monoclinic hafnium dioxide in P2_1/c, monoclinic, complex formed by a missing oxygen atom and a missing oxygen atom, at O sites with 4 Hf neighbors (average 2.20 Å) and 3 Hf neighbors (average 2.08 Å), spin moment 1 μB in the +1 charge state and 0 μB in the 0 charge state | HSE (remark: the host also self-traps holes; such energies were too low in their lab check) | classical (Franck-Condon) emission energy for radiative hole capture at charge 0 3.36 eV | vertical hole photoionization energy of the defect in charge state +1 4.91 eV
C in Fd-3m, Al on C's site next to a vacancy of C, net spin 2 μB at charge -1 and 1 μB at charge -2 | HISS (remark: such values missed their lab check) | vertical photoluminescence energy for electron capture at charge -1 2.62 eV | vertical photoionization energy for electron emission from charge state -2 3.03 eV | classical (Franck-Condon) emission energy for radiative hole capture at charge -2 2.99 eV | vertical hole photoionization energy of the defect in charge state -1 3.40 eV
4H-SiC in P63mc, interstitial C next to interstitial O, net spin 0 μB at charge 0 and 1 μB at charge -1, in a metastable form at charge 0 | HSE (remark: such energies were too low in their lab check) | vertical photoluminescence energy for electron capture at charge 0 0.76 eV | vertical photoionization energy for electron emission from charge state -1 1.73 eV | classical (Franck-Condon) emission energy for radiative hole capture at charge -1 1.41 eV | vertical hole photoionization energy of the defect in charge state 0 2.38 eV
quartz (silicon dioxide) in P3_221, trigonal, complex formed by a missing silicon atom and phosphorus incorporated on the silicon sublattice, total magnetization (μB): 2 for q = +1, 1 for q = 0 | HSE (remark: such energies were too low in their lab check) | vertical photoluminescence energy for electron capture at charge +1 0.83 eV | vertical photoionization energy for electron emission from charge state 0 7.58 eV | classical (Franck-Condon) emission energy for radiative hole capture at charge 0 0.24 eV | vertical hole photoionization energy of the defect in charge state +1 6.99 eV
hexagonal La2O3 in P-3m1, C on O's site, net spin 0 μB at charge +6 and 1 μB at charge +5, in a metastable form at charge +6 | HISS (remark: one charge is never the lowest (negative U); an unsure charge correction; the host also self-traps holes; such values missed their lab check) | classical (Franck-Condon) emission energy for radiative hole capture at charge +5 0.99 eV | vertical hole photoionization energy of the defect in charge state +6 5.10 eV
rutile TiO2 in P42/mnm, vanadium (V, which isn't a vacancy) on Ti's site, net spin 1 μB at charge 0 and 2 μB at charge -1 | r²SCAN (remark: depends on the cell's size; the host also self-traps holes; such energies were too low in their lab check) | classical (Franck-Condon) emission energy for radiative hole capture at charge -1 0.97 eV
zinc-blende GaAs in F-43m, Ga on As's site next to a vacancy of As, net spin 0 μB at charge +1 and 1 μB at charge 0, in a metastable form at charge 0 | HSE (remark: such energies were too low in their lab check) | vertical photoluminescence energy for electron capture at charge +1 0.14 eV | vertical photoionization energy for electron emission from charge state 0 1.19 eV | classical (Franck-Condon) emission energy for radiative hole capture at charge 0 0.16 eV | vertical hole photoionization energy of the defect in charge state +1 1.21 eV
wurtzite aluminium nitride, iron incorporated on the aluminum sublattice, total magnetization (μB): 4 for q = +1, 5 for q = 0 | HISS (remark: such values missed their lab check) | vertical photoluminescence energy for electron capture at charge +1 5.40 eV | vertical hole photoionization energy of the defect in charge state +1 1.22 eV
hafnium zirconate in Pc, monoclinic, complex formed by a missing oxygen atom and gallium incorporated on the hafnium sublattice, O site, 2 Hf + 1 Zr neighbours at a mean 2.11 Å, net moment 0 μB at charge +1 and 1 μB at charge 0, metastable form at charge +1 | r²SCAN (remark: one charge is never the lowest (negative U); the host also self-traps holes; such energies were too low in their lab check) | classical (Franck-Condon) emission energy for radiative hole capture at charge 0 1.87 eV | vertical hole photoionization energy of the defect in charge state +1 4.32 eV
rutile stannic oxide in P4_2/mnm, tetragonal, technetium incorporated on the tin sublattice, total magnetization (μB): 2 for q = +1, 3 for q = 0 | HSE (remark: such energies were too low in their lab check) | vertical photoluminescence energy for electron capture at charge +1 0.46 eV | vertical photoionization energy for electron emission from charge state 0 2.17 eV | classical (Franck-Condon) emission energy for radiative hole capture at charge 0 0.69 eV | vertical hole photoionization energy of the defect in charge state +1 2.40 eV
hexagonal gallium(III) nitride, complex formed by a missing nitrogen atom and manganese incorporated on the gallium sublattice, total magnetization (μB): 3 for q = +2, 4 for q = +1 | r²SCAN (remark: such energies were too low in their lab check) | vertical photoluminescence energy for electron capture at charge +2 1.42 eV | vertical hole photoionization energy of the defect in charge state +2 0.95 eV
bixbyite scandium(III) oxide, nitrogen incorporated on the oxygen sublattice, total magnetization (μB): 1 for q = +2, 0 for q = +1 | r²SCAN (remark: such energies were too low in their lab check) | vertical photoluminescence energy for electron capture at charge +2 2.13 eV | vertical hole photoionization energy of the defect in charge state +2 2.31 eV